Computed values

r2SCAN meta-GGA gives tetragonal ordered Mg₀.₈Zn₀.₂Au (space group P4/mmm) a real part of the relative permittivity at 633 nm of -28 and an absorptive part ε2 of the complex permittivity for 633 nm light of 17.

r2SCAN meta-GGA gives SrPtZnGa2 (space group I-4m2) a real part of the relative permittivity at 633 nm of -9.2 and an absorptive part ε2 of the complex permittivity for 633 nm light of 11.

r2SCAN meta-GGA gives monoclinic Ag₂ZnAl (space group Cm) a real part of the relative permittivity at 633 nm of -10 and an absorptive part ε2 of the complex permittivity for 633 nm light of 24.

r2SCAN meta-GGA gives hexagonal Sc₃Pd₅Ag (space group P6₃/mcm) a real part of the relative permittivity at 633 nm of 3.1 and an absorptive part ε2 of the complex permittivity for 633 nm light of 12.

r2SCAN meta-GGA gives tetragonal Ba₂PtIn₇ (space group P4̄m2) a real part of the relative permittivity at 633 nm of -6.1 and an absorptive part ε2 of the complex permittivity for 633 nm light of 20.

r2SCAN meta-GGA predicts that tetragonal Ag₅Au₄Zn₄ (space group I4/m) has a real part of the relative permittivity at 633 nm of -16 and an absorptive part ε2 of the complex permittivity for 633 nm light of 7.1.

r2SCAN+rVV10 predicts that monoclinic BaAsF (space group C2/m) has a real part of the relative permittivity at 633 nm of 6.1 and an absorptive part ε2 of the complex permittivity for 633 nm light of 7.7.

r2SCAN meta-GGA predicts that tetragonal RhPd₂Pt (space group P4/mmm) has a real part of the relative permittivity at 633 nm of -22 and an absorptive part ε2 of the complex permittivity for 633 nm light of 25.

r2SCAN meta-GGA predicts that monoclinic Pd₈Si₂As (space group C2/m) has a real part of the relative permittivity at 633 nm of -0.88 and an absorptive part ε2 of the complex permittivity for 633 nm light of 18.

r2SCAN meta-GGA gives monoclinic La₄Ni₅Cu₂ (space group P2/m) a real part of the relative permittivity at 633 nm of 3.0 and an absorptive part ε2 of the complex permittivity for 633 nm light of 21.

r2SCAN meta-GGA gives ScHf3Mo8 (space group R3m) a real part of the relative permittivity at 633 nm of -0.42 and an absorptive part ε2 of the complex permittivity for 633 nm light of 40.

r2SCAN meta-GGA predicts that tetragonal Y₂Ni₃PdGe₄ (space group P4̄m2) has a real part of the relative permittivity at 633 nm of -4.1 and an absorptive part ε2 of the complex permittivity for 633 nm light of 13.

r2SCAN meta-GGA gives tetragonal CaIr₂Zn₂B (space group P4/mmm) a real part of the relative permittivity at 633 nm of 1.8 and an absorptive part ε2 of the complex permittivity for 633 nm light of 11.

r2SCAN meta-GGA predicts that tetragonal TiNi₁₂Sn₃ (space group P4/mmm) has a real part of the relative permittivity at 633 nm of -12 and an absorptive part ε2 of the complex permittivity for 633 nm light of 25.

r2SCAN meta-GGA predicts that monoclinic Y₃Pt₄In₂ (space group C2/m) has a real part of the relative permittivity at 633 nm of -4.4 and an absorptive part ε2 of the complex permittivity for 633 nm light of 12.

r2SCAN meta-GGA gives monoclinic YPd₂Zn₂ (space group P2₁/m) a real part of the relative permittivity at 633 nm of -7.6 and an absorptive part ε2 of the complex permittivity for 633 nm light of 11.